HSE06 on r²SCAN geometries predicts that an O atom (bonded to 1 In and 2 Ga at 1.82 to 2.26 Å) (the lower in coupling of 2 such) in amorphous In-Ga-Zn oxide (In:Ga:Zn = 2:3:1) (defect-free, quenched sample 3) (remark: such values missed their lab check; a learned potential made the glass) has a ¹⁷O quadrupole coupling C_Q (eQV_zz/h) of 5.09 MHz.

HSE06 on r²SCAN geometries predicts that an O atom (bonded to 2 Ga and 1 Zn; 3.18 Å from the defect) at interstitial H (charge -1; as a hydroxyl; nearest metals Zn at 2.4 Å, Zn at 2.6 Å, Zn at 2.6 Å, Zn at 2.6 Å and Zn at 2.7 Å) in amorphous Ga-Zn oxide (Ga:Zn = 1:2) (remark: such values missed their lab check; a learned potential made the glass; metals trap two of the electrons, and in HSE06 such forms are almost never as stable as charge +1; includes a lasting rearrangement of the glass) has a ¹⁷O quadrupole coupling C_Q (eQV_zz/h) of 5.80 MHz.

HSE06 on r²SCAN geometries predicts that an O atom (bonded to 1 In, 1 Ga and 1 Zn; 3.82 Å from the defect) at an O vacancy holding one H (charge +1; as H on metal; the missing O was bonded to 1 In and 2 Zn; nearest metals Zn at 1.9 Å, In at 1.9 Å, Zn at 1.9 Å, Ga at 3.5 Å and Ga at 3.7 Å) in amorphous indium gallium zinc oxide with an atomic ratio of In:Ga:Zn = 1:2:1 (remark: such values missed their lab check; a learned potential made the glass; includes a lasting rearrangement of the glass) has a ¹⁷O quadrupole coupling C_Q (eQV_zz/h) of 5.31 MHz.

HSE06 on r²SCAN geometries predicts that an O atom (bonded to 1 In, 2 Ga and 1 Zn at 1.82 to 2.52 Å) in amorphous indium gallium zinc oxide with an atomic ratio of In:Ga:Zn = 1:4:1 (pristine structure from quench run 4) (remark: such values missed their lab check; a learned potential made the glass; the sign means little, as η is near 1) has a ¹⁷O quadrupole coupling C_Q (eQV_zz/h) of 4.31 MHz.

r2SCAN gives an O atom (bonded to 1 Ga and 2 Zn; 3.42 Å from the defect) at an O vacancy (charge +2; the missing O was bonded to 1 Ga and 3 Zn; nearest metals Ga at 2.2 Å, Zn at 2.7 Å, Zn at 2.8 Å, Zn at 2.8 Å and Zn at 3.1 Å) in amorphous Ga-Zn-O with Ga:Zn = 1:1 (remark: such values missed their lab check; a learned potential made the glass; includes a lasting rearrangement of the glass) a ¹⁷O quadrupole coupling C_Q (eQV_zz/h) of 3.65 MHz and an asymmetry parameter η of the electric field gradient tensor of 0.55.

r2SCAN predicts that an O atom (bonded to 3 In and 1 Zn; 3.39 Å from the defect) at an O vacancy holding one H (charge +1; as H on metal; the missing O was bonded to 4 In; nearest metals In at 2.0 Å, In at 2.2 Å, In at 2.2 Å, In at 2.3 Å and Ga at 3.3 Å) in amorphous indium gallium zinc oxide with an atomic ratio of In:Ga:Zn = 3:2:1 (remark: such values missed their lab check; a learned potential made the glass; the sign means little, as η is near 1) has a ¹⁷O quadrupole coupling C_Q (eQV_zz/h) of -1.26 MHz and an asymmetry parameter η of the electric field gradient tensor of 0.96.

r2SCAN gives an O atom (bonded to 2 Ga and 2 Zn at 1.89 to 2.25 Å) in amorphous Ga-Zn-O with Ga:Zn = 2:1 (pristine structure from quench run 6) (remark: such values missed their lab check; a learned potential made the glass) a ¹⁷O quadrupole coupling C_Q (eQV_zz/h) of 2.76 MHz and an asymmetry parameter η of the electric field gradient tensor of 0.80.

LAK on r²SCAN geometries predicts that an O atom (bonded to 4 Zn; 2.98 Å from the defect) at an O vacancy (charge +2; the missing O was bonded to 4 Zn; nearest metals Zn at 2.0 Å, Zn at 2.4 Å, Zn at 2.8 Å, Zn at 2.8 Å and Zn at 3.1 Å) in amorphous In-Zn-O with In:Zn = 1:2 (remark: such values missed their lab check; a learned potential made the glass; includes a lasting rearrangement of the glass) has a ¹⁷O quadrupole coupling C_Q (eQV_zz/h) of 1.84 MHz.

LAK on r²SCAN geometries predicts that an O atom (bonded to 2 Ga and 1 Zn; to 2 In and 2 Ga without the defect; 1.59 Å from the defect) at interstitial H (charge -1; as a hydroxyl; nearest metals In at 2.6 Å, In at 2.6 Å, In at 2.6 Å, Ga at 2.7 Å and Zn at 2.9 Å) in amorphous In-Ga-Zn oxide (In:Ga:Zn = 5:1:6) (remark: such values missed their lab check; a learned potential made the glass; it may ionize in a larger cell; metals trap two of the electrons, and in HSE06 such forms are almost never as stable as charge +1; includes a lasting rearrangement of the glass) has a ¹⁷O quadrupole coupling C_Q (eQV_zz/h) of -3.17 MHz.

LAK on r²SCAN geometries gives an O atom (bonded to 3 In; 3.08 Å from the defect) at an O vacancy holding two H (charge +2; as one H on metal and a hydroxyl; the missing O was bonded to 3 In and 1 Zn; nearest metals Zn at 1.9 Å, In at 2.1 Å, In at 2.2 Å, Ga at 3.7 Å and In at 3.8 Å) in amorphous indium gallium zinc oxide with an atomic ratio of In:Ga:Zn = 2:1:2 (remark: such values missed their lab check; a learned potential made the glass; the sign means little, as η is near 1) a ¹⁷O quadrupole coupling C_Q (eQV_zz/h) of -3.29 MHz.

r2SCAN predicts that an O atom (bonded to 3 Ga; 2.55 Å from the defect) at an O vacancy holding two H (charge 0; as two H on metals; the missing O was bonded to 3 Ga; nearest metals Ga at 1.7 Å, Ga at 1.9 Å, Ga at 2.3 Å, Ga at 3.3 Å and Ga at 3.4 Å) in amorphous Ga-Zn oxide (Ga:Zn = 5:1) (remark: such values missed their lab check; a learned potential made the glass) has a ¹⁷O quadrupole coupling C_Q (eQV_zz/h) of 4.53 MHz and an asymmetry parameter η of the electric field gradient tensor of 0.68.

LAK on r²SCAN geometries gives an O atom (bonded to 1 In, 1 Ga and 2 Zn; 3.48 Å from the defect) at interstitial H (charge +1; as a hydroxyl; nearest metals Zn at 2.4 Å, In at 2.6 Å, In at 2.7 Å, Zn at 2.9 Å and Zn at 3.0 Å) in amorphous indium gallium zinc oxide with an atomic ratio of In:Ga:Zn = 1:1:2 (remark: such values missed their lab check; a learned potential made the glass) a ¹⁷O quadrupole coupling C_Q (eQV_zz/h) of -1.38 MHz.

HSE06 on r²SCAN geometries gives an O atom (bonded to 4 Zn; 3.13 Å from the defect) at an O vacancy holding two H (charge 0; as two H on metals; the missing O was bonded to 1 Ga and 3 Zn; nearest metals Ga at 1.6 Å, Zn at 2.1 Å, Zn at 2.2 Å, Zn at 3.0 Å and Zn at 3.5 Å) in amorphous Ga-Zn-O with Ga:Zn = 1:5 (remark: such values missed their lab check; a learned potential made the glass; includes a lasting rearrangement of the glass) a ¹⁷O quadrupole coupling C_Q (eQV_zz/h) of -1.36 MHz.

r2SCAN gives an O atom (bonded to 3 Ga; 2.49 Å from the defect) at interstitial H (charge -1; as a hydroxyl; nearest metals Ga at 2.5 Å, Ga at 2.5 Å, Ga at 2.7 Å, Ga at 2.9 Å and Ga at 3.1 Å) in amorphous Ga2O3 (a-Ga2O3) (remark: such values missed their lab check; a learned potential made the glass; metals trap two of the electrons) a ¹⁷O quadrupole coupling C_Q (eQV_zz/h) of 5.70 MHz and an asymmetry parameter η of the electric field gradient tensor of 0.43.

r2SCAN gives an O atom (bonded to 4 In; 3.02 Å from the defect) at interstitial H (charge -1; as a hydroxyl; nearest metals Zn at 2.2 Å, In at 2.3 Å, In at 2.4 Å, In at 2.6 Å and Zn at 2.7 Å) in amorphous In-Zn-O with In:Zn = 2:1 (remark: such values missed their lab check; a learned potential made the glass; it may ionize in a larger cell; metals trap two of the electrons, and in HSE06 such forms are almost never as stable as charge +1; includes a lasting rearrangement of the glass) a ¹⁷O quadrupole coupling C_Q (eQV_zz/h) of 3.23 MHz and an asymmetry parameter η of the electric field gradient tensor of 0.53.

HSE06 on r²SCAN geometries predicts that an O atom (bonded to 2 In and 2 Ga; 2.66 Å from the defect) at an O vacancy holding one H (charge +1; as H on metal; the missing O was bonded to 1 In and 2 Ga; nearest metals Ga at 2.0 Å, In at 2.1 Å, Ga at 3.0 Å, Ga at 3.1 Å and Ga at 3.6 Å) in amorphous In-Ga-O with In:Ga = 1:5 (remark: such values missed their lab check; a learned potential made the glass) has a ¹⁷O quadrupole coupling C_Q (eQV_zz/h) of -4.80 MHz.

HSE06 on r²SCAN geometries gives an O atom (bonded to 1 In and 3 Zn; 3.07 Å from the defect) at an O vacancy holding one H (charge +1; as H on metal; the missing O was bonded to 1 In and 3 Zn; nearest metals Zn at 2.0 Å, Zn at 2.2 Å, In at 2.6 Å, Zn at 2.7 Å and Zn at 3.2 Å) in amorphous In-Zn oxide (In:Zn = 1:5) (remark: such values missed their lab check; a learned potential made the glass) a ¹⁷O quadrupole coupling C_Q (eQV_zz/h) of 2.40 MHz.

HSE06 on r²SCAN geometries gives an O atom (bonded to 4 In; 2.66 Å from the defect) at interstitial H (charge -1; as a hydroxyl; nearest metals In at 2.5 Å, In at 2.7 Å, In at 2.7 Å, In at 2.7 Å and In at 2.8 Å) in amorphous In-Ga-O with In:Ga = 2:1 (remark: such values missed their lab check; a learned potential made the glass; metals trap two of the electrons, and in HSE06 such forms are almost never as stable as charge +1; includes a lasting rearrangement of the glass; the sign means little, as η is near 1) a ¹⁷O quadrupole coupling C_Q (eQV_zz/h) of -2.51 MHz.

r2SCAN predicts that an O atom (bonded to 2 In and 2 Zn; 3.18 Å from the defect) at an O vacancy with one H 3.4 Å away (charge -1; as H on metal; the missing O was bonded to 3 In and 1 Zn; the metals nearest to the vacant site are In at 1.7 Å, Zn at 2.0 Å, Zn at 2.2 Å, Zn at 2.7 Å and Zn at 3.0 Å) in amorphous In-Zn-O with In:Zn = 1:3 (remark: such values missed their lab check; a learned potential made the glass; it may ionize in a larger cell; metals trap two of the electrons, and in HSE06 such forms are almost never as stable as charge +1) has a ¹⁷O quadrupole coupling C_Q (eQV_zz/h) of 3.04 MHz and an asymmetry parameter η of the electric field gradient tensor of 0.37.

HSE06 on r²SCAN geometries gives an O atom (bonded to 2 In and 2 Zn; 3.39 Å from the defect) at an O vacancy holding two H (charge 0; as two H on metals; the missing O was bonded to 2 In, 1 Ga and 1 Zn; nearest metals Zn at 2.1 Å, Ga at 2.1 Å, In at 2.2 Å, In at 2.3 Å and In at 3.4 Å) in amorphous indium gallium zinc oxide with an atomic ratio of In:Ga:Zn = 5:1:3 (remark: such values missed their lab check; a learned potential made the glass) a ¹⁷O quadrupole coupling C_Q (eQV_zz/h) of -2.10 MHz.

HSE06 on r²SCAN geometries gives an O atom (bonded to 1 In and 2 Zn; 3.08 Å from the defect) at an O vacancy with one H 3.7 Å away (charge +1; as H on metal; the missing O was bonded to 3 In and 2 Zn; the metals nearest to the vacant site are Zn at 2.2 Å, In at 2.2 Å, In at 2.3 Å, In at 2.5 Å and Zn at 2.5 Å) in amorphous indium gallium zinc oxide with an atomic ratio of In:Ga:Zn = 2:1:3 (remark: such values missed their lab check; a learned potential made the glass) a ¹⁷O quadrupole coupling C_Q (eQV_zz/h) of 3.39 MHz.

r2SCAN gives an O atom (bonded to 3 In and 1 Ga; 3.37 Å from the defect) at an O vacancy with one H 3.0 Å away (charge -1; as H on metal; the missing O was bonded to 2 In and 1 Zn; the metals nearest to the vacant site are In at 1.4 Å, In at 2.4 Å, Zn at 2.6 Å, Ga at 3.1 Å and In at 3.7 Å) in amorphous InGaZnO4 of low density (4.75 g/cm³) (remark: such values missed their lab check; a learned potential made the glass; metals trap two of the electrons, and in HSE06 such forms are almost never as stable as charge +1) a ¹⁷O quadrupole coupling C_Q (eQV_zz/h) of 2.49 MHz and an asymmetry parameter η of the electric field gradient tensor of 0.43.

HSE06 on r²SCAN geometries predicts that an O atom (bonded to 1 In and 2 Zn; 2.91 Å from the defect) at interstitial H (charge +1; as a hydroxyl; nearest metals In at 2.6 Å, In at 2.7 Å, In at 2.8 Å, Zn at 3.0 Å and In at 3.1 Å) in amorphous In-Zn-O with In:Zn = 1:1 (remark: such values missed their lab check; a learned potential made the glass) has a ¹⁷O quadrupole coupling C_Q (eQV_zz/h) of 4.65 MHz.

LAK on r²SCAN geometries predicts that an O atom (bonded to 3 In; 3.59 Å from the defect) at interstitial H (charge -1; as H on metal; nearest metals In at 1.7 Å, In at 3.1 Å, In at 3.1 Å, In at 3.2 Å and In at 3.5 Å) in amorphous In2O3 (a-In2O3) (remark: such values missed their lab check; a learned potential made the glass; usually not the lowest form at this charge; includes a lasting rearrangement of the glass) has a ¹⁷O quadrupole coupling C_Q (eQV_zz/h) of 5.22 MHz.